First-principles data

monoclinic ZrO2 (P21/c), -3.6% uniaxial strain along [010]
functional: PBEsol
minimum optical phonon frequency ω_min at the Γ point (imaginary modes negative): 92.46 cm⁻¹
average κ_L at 300 K: 10.86 W/m·K
orientation-averaged phonon thermal conductivity at 300 K for isotopically pure material: 10.97 W/m·K
measured: ZrO2 (monoclinic, P21/c): thermal conductivity = 7.1 W/(m K) (ceramic, 298 K, undoped)

Sr4SbBiO (I4mm), at the lattice parameters of Ba4SbBiO
functional: SevenNet-0 (machine-learned potential)
minimum optical phonon frequency ω_min at the Γ point (imaginary modes negative): 14.97 cm⁻¹

PbTe2 (I4/mcm), under +4.5% shear between [110] and [001]
functional: GFN1-xTB (tight binding)
minimum optical phonon frequency ω_min at the Γ point (imaginary modes negative): -54.90 cm⁻¹

MgZnS2 (P3m1), uniaxial strain ∥ [1-100]: +2%
functional: r2SCAN
minimum optical phonon frequency ω_min at the Γ point (imaginary modes negative): 79.45 cm⁻¹
average κ_L at 300 K: 16.21 W/m·K
basal-plane (⊥ c) lattice thermal conductivity at T = 300 K: 17.44 W/m·K
lattice thermal conductivity parallel to c (300 K): 13.75 W/m·K
orientation-averaged phonon thermal conductivity at 300 K for isotopically pure material: 16.91 W/m·K

AcScTeO6 (P312), uniaxial strain ∥ [0001]: -2%
functional: PBEsol+D3(BJ)
minimum optical phonon frequency ω_min at the Γ point (imaginary modes negative): 70.64 cm⁻¹

Na2TiSe3 (Imm2)
functional: r2SCAN
minimum optical phonon frequency ω_min at the Γ point (imaginary modes negative): 39.24 cm⁻¹
mean electronic dielectric constant ε_∞: 4.154
long-wavelength refractive index n_∞ averaged over polarisation directions: 2.038

TaP (I4_1md)
functional: r2SCAN
minimum optical phonon frequency ω_min at the Γ point (imaginary modes negative): 142.2 cm⁻¹

CoTe5 (P2/m)
functional: HSE06
remark: doubtful: it relaxed to a cell whose proportions differ from the given one's by over 8%
minimum optical phonon frequency ω_min at the Γ point (imaginary modes negative): -65.33 cm⁻¹